Computed values

CuIn2 [P-3m1] by r2SCAN -> calculated band gap 0.00 eV
AgCu5Sn2 [Pm], +0.5% (001) biaxial strain by LDA -> DOS within ~0.2 eV of EF 0.266 states/eV per atom, strain-induced change in total energy 0.307 meV per atom, avg. in-plane stress (+ = tension) 0.705 GPa
MoO6W [P4mm], +2.4% (110) biaxial strain, out-of-plane dimension fixed by HSE06@PBE (remark: doubtful: the cells may differ in a second way, such as a distortion that only some of them made, so their differences needn't come from the stated change) -> calculated direct gap Eg,dir 1.403 eV
Ge3PtSe3Te [P4/mmm], -1% [110] uniaxial strain by BLYP (remark: doubtful) -> DOS within ~0.2 eV of EF 0.224 states/eV per atom